Simulation summary

When Ti4Ni2P3 in Amm2 is calculated with r²SCAN, the ΔH_f is -1.13 eV atom⁻¹. When the (130) surface plane of Ta2Ni5 in Ibam (non-spin-polarized) is calculated with r²SCAN (remark: perhaps lowered by a distortion), the surface formation energy is 2.36 J m⁻². When the (001) surface of Cu2ZnSiTe2S2 in C2 is calculated with r²SCAN, the surface formation energy is 0.44 J m⁻². We ran HSE06+D3 on Ga2GeTe in I-42d and found that its theoretical electronic band gap is 1.27 eV. When Pd6Zn3In in P21/m is calculated with r²SCAN, the shear modulus is 52 GPa and the elastic modulus is 141 GPa. We ran r2SCAN+rVV10 on Na15Ba12PdAs16 in Cm and found that its theoretical electronic band gap is 0.00 eV. We ran HSE on CeHCl2 in P63/mmc and found that its theoretical E_g (direct) is 4.27 eV. When Hf2Ta2C3 in C2/m is calculated with r²SCAN, the ρ is 13.48 g/cc, the E_coh is 8.24 eV atom⁻¹ and the N(E_F) is 0.28 per eV per atom.